First-principles data

Task: estimate the PET-MAD-S 1.6 (machine-learned potential) result for Ga2AuPtLa (No. 129).
Answer: lowest zone-centre optic mode frequency (negative when imaginary) 39.51 1/cm

Q: What does GGA-PBEsol give for Ti2N2S (No. 36) (-1% uniaxial strain along [001])?
A: The lowest zone-centre optic mode frequency (negative when imaginary) is 66.17 1/cm, the average ε∞ is 8.081 and the directionally averaged long-wavelength refractive index is 2.843.